According to GGA-PBE, the vanadium aluminum carbide V4AlC3 (space group P63/mmc) (keeping the Nb4AlC3 lattice) has a mean nearest-neighbour distance of 2.250 Å and an average first-shell bond length around the V site of 2.163 Å.

At the GGA-PBEsol level, a freestanding sheet of GeS2Se2Sn shows a mean nearest-neighbour distance of 2.510 Å, a distance between the outermost atomic planes of 3.191 Å, an a-axis lattice constant of 3.601 Å, a unit-cell edge length b of 6.245 Å and an average distance from the Ge site to its 6 nearest neighbors of 2.495 Å.

At the GGA-PBEsol level, ordered SnS1.25Se0.75 (space group Cm) ((001) biaxial strain, ε∥ = -1.5%, ε⊥ = 0) shows a mean nearest-neighbour distance of 2.598 Å, a d_min(Sn–first shell) of 2.565 Å and a d_max from Sn to its first coordination shell of 2.693 Å.

At the GGA-PBE level, the molybdenum vanadium nitride MoVN2 (space group P-6m2) (keeping the MoNbN2 lattice) shows a mean nearest-neighbour distance of 2.188 Å and an average distance from the V site to its 6 nearest neighbors of 2.183 Å.

At the GGA-PBEsol level, a sheet of Sn2SSe shows a mean nearest-neighbour distance of 2.627 Å, a distance between the outermost atomic planes of 2.753 Å, an a-axis lattice constant of 4.128 Å, a unit-cell edge length b of 4.222 Å and an average first-shell bond length around the Sn site of 2.824 Å.

At the GGA-PBE level, high-temperature clinoenstatite (MgSiO3) (space group C2/c) (on the lattice of MgGeO3) shows a mean nearest-neighbour distance of 1.748 Å and an average distance from the Si site to its 4 nearest neighbors of 1.682 Å.

According to GGA-PBEsol, ordered Sn0.0625Ge0.3125Si0.625 (space group P1) (ε = -3.6% along [010], all other strain components zero) has a mean nearest-neighbour distance of 2.347 Å, a d_min(Sn–first shell) of 2.489 Å and a d_max from Sn to its first coordination shell of 2.536 Å.

At the LDA level, the Ti-Ir-Cu compound Ti2IrCu (space group P21/m) (keeping the Ti2CoCu lattice) shows a mean nearest-neighbour distance of 2.477 Å and an average distance from the Ir site to its 4 nearest neighbors of 2.495 Å.